Calculated properties

| formula | system | method | remark | result |
|---|---|---|---|---|
| hydroxylated α-cristobalite SiO2(101) (single silanols, 4.9 OH/nm²) | band of the C-H stretch of CH bonded to two C and Ru (4 modes per cell) at the reacting site after the step O-H* + Ru(EtCp)(dmpd) → O-Ru(EtCp)* + Hdmpd (dmpd = 2,4-dimethylpentadienyl), cell area 1.6 nm² | r²SCAN+rVV10 | the product may have lower forms | average length of the bonds undergoing the stretching vibration 1.082 angstrom; Cartesian spring constant between the bonded atoms along the internuclear axis 33.5 eV/Å² |
| (10-10) face of AlN whose topmost Al atoms each carry one NH2 and whose topmost N atoms each carry one H | band of the symmetric N-H stretch of weakly hydrogen-bonded NH2 bonded to Al (6 modes per cell) at the reacting site before the step N-H* + HfCl4 → N-HfCl3* + HCl, cell area 0.9 nm² | HSE06-D3(BJ) | - | average length of the bonds undergoing the stretching vibration 1.013 angstrom |
| HfO2(-111) (monoclinic, hydroxylated, terminal OH 2.3/nm², bridging OH 2.3/nm²) | band of the symmetric Mo-O stretch of O bonded to Hf and Mo (mixed with the skeletal bend at Hf bonded to seven O; one mode per cell) at the reacting site after the step O-H* + MoO2Cl2 → O-MoO2Cl* + HCl, cell area 1.3 nm² | r²SCAN+rVV10 | the product may have lower forms | average length of the bonds undergoing the stretching vibration 1.761 angstrom; Cartesian spring constant between the bonded atoms along the internuclear axis 33.4 eV/Å²; participation of the named motion in the band 72 % |
| β-phase Si3N4 (0001) surface with areal densities of 6.0 NH2/nm² and 6.0 NH/nm² | band of the C-H stretch of CH3 bonded to N (the higher in wavenumber of 2 such; 2 modes per cell) at the reacting site after the step N-H* + SiMe2(NMe2)2 → N-SiMe2(NMe2)* + HNMe2, cell area 1.5 nm² | r²SCAN+rVV10 | the product may have lower forms | average length of the bonds undergoing the stretching vibration 1.099 angstrom; Cartesian spring constant between the bonded atoms along the internuclear axis 27.8 eV/Å² |
| otherwise H-covered Si(001)-2×1 | band of the Ge-H stretch of GeH bonded to Ge and Si (one mode per cell) at the reacting site after the step GeH3* → GeH* + H2(g) (at the two atoms of one dimer (Ge-GeH3 and Ge-H)), 2.4 nm² cell | rev-vdW-DF2 | the product may have lower forms | average length of the bonds undergoing the stretching vibration 1.623 angstrom |
| fluorinated wurtzite ZnO(10-10), with 11.9 F per nm² | band of the symmetric Zn-F stretch of F bonded to two Zn (mixed with the skeletal bend at Zn bonded to two F and two O; 4 modes per cell), 1.3 nm² cell | rev-vdW-DF2 | - | average length of the bonds undergoing the stretching vibration 1.955 angstrom |
| Ge(100)-(2×1), with one H on each dimer atom | band of the Ge-H stretch of GeH bonded to three Ge (3 modes per cell) at the reacting site after the step Ge-H* + Hf(NMe2)4 → Ge-Hf(NMe2)3* + HNMe2, 1.3 nm² cell | GGA-PBEsol | the product may have lower forms | average length of the bonds undergoing the stretching vibration 1.555 angstrom |
| hydroxylated α-Al2O3(0001), with 15.3 bridging OH per nm² | band of the O-H stretch of OH bonded to two Al (the higher in wavenumber of 2 such; 2 modes per cell) at the reacting site before the step O-H* + SiH2Cl2 → O-SiH2Cl* + HCl, 1.4 nm² cell | r²SCAN+rVV10 | - | average length of the bonds undergoing the stretching vibration 0.957 angstrom; Cartesian spring constant between the bonded atoms along the internuclear axis 51.1 eV/Å² |
| bare Ru(0001) | band of the antisymmetric C-H stretch of CH3 bonded to O (2 modes per cell) at the reacting site before the step OMe* + H* → MeOH (earlier: MeOH dissociates at a bond to H), 1.0 nm² cell | rev-vdW-DF2 | - | average length of the bonds undergoing the stretching vibration 1.102 angstrom |
| otherwise H-terminated 4H-SiC(11-20) | band of the Si-H stretch of SiH3 bonded to C (the higher in wavenumber of 2 such; one mode per cell) at the reacting site after the step SiH4(g) → SiH3* + H* (at two bonded surface atoms (bare Si and bare C)), cell area 1.1 nm² | r²SCAN+rVV10 | the product may have lower forms | average length of the bonds undergoing the stretching vibration 1.472 angstrom; Cartesian spring constant between the bonded atoms along the internuclear axis 17.4 eV/Å² |
| clean GaN(0001)-2×2 with Ga adatoms | band of the Ga-H stretch of GaH bonded to three N (one mode per cell) at the reacting site after the step H2(g) → H* + H* (at an adatom and the nearest rest atom (bare Ga and bare Ga)), cell area 1.0 nm² | rev-vdW-DF2 | the product may have lower forms | average length of the bonds undergoing the stretching vibration 1.563 angstrom |
| hydroxylated bixbyite-type In2O3(111) (3.4 bridging OH nm⁻²) | band of the O-H stretch of OH bonded to three In (one mode per cell) at the reacting site after the step O-H* + MoO2Cl2 → O-MoO2Cl* + HCl, cell area 1.8 nm² | GGA-PBEsol | the product may have lower forms | average length of the bonds undergoing the stretching vibration 0.974 angstrom |